Compound & Space group & System & Method & Remark & Result \\
\hline
Hf2ZrMoPb2 & C2/m & neutral Zr vacancy, 36-atom cell & GGA-PBEsol & - & mean outward shift of the defect site's first shell of neighbours -0.081 Å; largest shift of a host atom 0.314 Å \\
ReAg2Cl6 & R-3 & nanosheet, 1 layer & GGA-PBE & - & ionization potential 6.28 eV \\
delafossite CuInO2 & R-3m & - & PBE+D3 & - & calculated widest gap near the Fermi level 0.227 eV; calculated gap between filled and empty levels 0.227 eV \\
ScAlN2 & - & (110)-oriented film, about 8 Å thick ({100} on the underlying cubic axes), with Y for the outermost Sc & GGA-PBE & - & electron affinity 1.50 eV \\
Sn4SSe7 & Pm & - & PET-OMAD-S+D3(BJ) (machine-learned potential) & - & shear modulus (Hill average) 20.74 GPa; Young's modulus (Hill average) 54.16 GPa; Poisson's ratio (Hill average) 0.305 \\
Ge4S2TeSe & Pm & Ge(Se)×, 32-atom cell, from the pure elements & r²SCAN & doubtful: it includes the strain energy of another functional's geometry & formation energy 2.37 eV \\
MgCo6Si5Ge & P-6m2 & - & GGA-PBEsol & - & density of states within about 0.4 eV of the Fermi level 0.485 states/eV per atom \\
MgZn3Se4 & P-43m & - & GGA-PBEsol & - & longitudinal speed of sound in a polycrystal 4.397 km/s; transverse speed of sound in a polycrystal 2.235 km/s; elastic Debye temperature 261.0 K \\
CdI2-type nickel dioxide & - & nanosheet, 2 layers & r²SCAN & - & ionization potential 8.62 eV \\
CrB-type nickel monoboride (001) & - & 8.9 Å film & GGA-PBE & - & surface energy 2.49 J/m2 \\
MoAl5 (10-10) & P6322 & 12.8 Å film & r²SCAN+rVV10 & - & work function 4.15 eV \\
K2GeAs2 & Ibam & V(As)×, 30-atom cell & PBE+D3(BJ) & - & net spin moment of the cell 1 μB; largest spin moment on one atom 0.290 μB \\